Computed values

| Formula | Symmetry | Theory | Gap slope with pressure [meV/GPa] | Computed gap slope with log volume [eV] | Computed least direct gap slope with log volume [eV] | Hydrostatic bulk modulus [GPa] |
|---|---|---|---|---|---|---|
| SnSr₃Se₄ | Pmm2 | r2SCAN+rVV10 | -64.7 | 2.89 | 2.85 | 44.7 |
| C21H30AgF6Sb | R3 | r2SCAN+rVV10 | -113 | 1.55 | 1.50 | 13.7 |